| Formula | Symmetry | Case | Theory | Remark | Result | expt. |
|---|---|---|---|---|---|---|
| hexagonal Cs₃AuTe | P6₃/mmc | - | DFT-PBEsol | - | volume 61 Å3/atom | - |
| rhombohedral GaBAsSb | R3m | cell parameters taken from InBAsSb | DFT-PBEsol | - | calculated Eg 0.3 eV | - |
| monoclinic tantalum(V) oxide | Cm | - | DFT-r2SCAN | - | cell parameter a 12.67 Å; b-axis lattice constant 7.003 Å; lattice parameter c 7.166 Å; ρ_calc 8.155 g cm⁻³; nearest-neighbor distance averaged over all atoms 1.939 Å; β (conventional cell) 121.9 degrees | Ta2O5 (α (tetragonal)): density 8.37 g/cm³ (296 K) |
| rhombohedral PbMgS₂ | R3m | - | MACE-MPA-0 (machine-learned potential) | - | elastic stiffness c11 49.50 GPa; elastic stiffness c12 30.36 GPa; elastic stiffness c13 24.59 GPa; elastic stiffness c33 69.88 GPa; elastic stiffness c44 -3.04 GPa | - |
| orthorhombic Fe₃Pt₄Ni₅ | Pmmm | ε = +2.4% along [001], all other strain components zero | MACE-MPA-0 (machine-learned potential) | - | E_strained − E_unstrained 6.746 meV atom⁻¹; tension-positive uniaxial stress 6.777 GPa | - |
| PtFeNi6 | Fm-3m | -1.5% biaxial strain in the (001) plane | DFT-PBEsol | - | ρ_calc 11.34 g cm⁻³; nearest-neighbor distance averaged over all atoms 2.472 Å; smallest first-neighbour distance of nickel 2.472 Å; first-shell Ni bond distance (max.) 2.513 Å; strain perpendicular to the (001) plane 1.723 % | - |
| orthorhombic Ba₂CaHf₃O₉ | Amm2 | +1.2% strain applied along the [100] axis | DFT-PBE | - | first-shell Ba bond distance (max.) 3.679 Å; ⟨ε⊥⟩ -0.251 % | - |
| cubic caesium chloride | Pm3̄m | -1.5% biaxial strain parallel to (110) | DFT-PBE | - | lowest Γ-point phonon frequency excluding acoustic modes (imaginary reported as negative) 72.02 cm⁻¹; mean electronic dielectric constant ε∞ 2.782 | unstrained CsCl (Pm-3m): electronic permittivity 2.6 (table mostly at 300 K) |
| GeSi5N8 | Pm | +0.8% biaxial strain in the (010) plane | MACE-MPA-0 (machine-learned potential) | - | E_strained − E_unstrained 2.138 meV atom⁻¹; average in-plane normal stress (+ tensile, − compressive) 3.901 GPa | - |
| tetragonal V₂CN | P4/mmm | -1.6% biaxial strain parallel to (110) | DFT (LDA) | - | lowest Γ-point phonon frequency excluding acoustic modes (imaginary reported as negative) 188.9 cm⁻¹ | - |
| BiSbTe3 | - | sheet, +1.5% biaxial strain in its plane | DFT-PBEsol | - | CBM depth below vacuum 4.6 eV | - |
| rhombohedral CsKH₆HfO₆ | R3 | - | DFT-r2SCAN | doubtful | lattice parameter c 12.57 Å; average Hf-site bond length (6 nearest neighbors) 2.089 Å | - |
| ScInSi2O7 | C2 | - | mBJ | - | calculated Eg 5.8 eV | - |
| Ca3Au8 | Im-3m | at 1.5 GPa | MACE-MPA-0 (machine-learned potential) | - | volume 23 Å3/atom | - |
| PbSnS₂ | - | sheet, both in-plane lattice constants changed by +0.75% | WC | doubtful | VBM depth below vacuum 4.9 eV | - |
| Sr2SnTiO6 | P4/mmm | - | DFT-PBE | - | ρ_calc 5.556 g cm⁻³; nearest-neighbor distance averaged over all atoms 2.147 Å; cell parameter a 4.036 Å; lattice parameter c 8.034 Å; average Sr-site bond length (12 nearest neighbors) 2.850 Å | - |
| rhombohedral B₂NP | R3m | - | DFT-PBEsol | without LO-TO splitting | highest optical phonon frequency at Γ 987 cm⁻¹ | - |
| monoclinic lanthanum orthoborate | - | ε = +2% along [001], all other strain components zero | DFT-PBE | without LO-TO splitting | highest optical phonon frequency at Γ 1226 cm⁻¹ | - |
| orthorhombic InB₃N₂P₂ | Pmm2 | - | PBE+D3(BJ) | - | ρ_calc 3.433 g cm⁻³; nearest-neighbor distance averaged over all atoms 1.650 Å; cell parameter a 3.116 Å; b-axis lattice constant 6.560 Å; lattice parameter c 5.615 Å; average In-site bond length (2 nearest neighbors) 1.942 Å | - |
| hexagonal ordered LaI₁.₅Br₁.₅ | P6̄ | - | DFT-HSE06 | - | calculated Eg 3.7 eV | - |
| cubic Ba₂OsGaO₆ | Fm3̄m | - | LAK | not the ground state; doubtful: a missing or small moment may come from starting with too little spin, or none | volume 13 Å3/atom | - |
| tetragonal IrPt | P4/mmm | - | DFT-PBE | - | density of states N(E) averaged over approximately EF ± 0.2 eV 1.425 states/eV per atom; mean Fermi velocity ⟨vF⟩ 4.377 10⁵ m/s | - |
| Ni3Al2TiO8 | Pmc21 | - | DFT-r2SCAN | - | highest spin moment of any atom 1.670 μ_B | - |
| orthorhombic Zr₂WVO₈ | Cmmm | -0.5% biaxial strain parallel to (001) | DFT-HSE06 | - | highest spin moment of any atom 2.403 μ_B | - |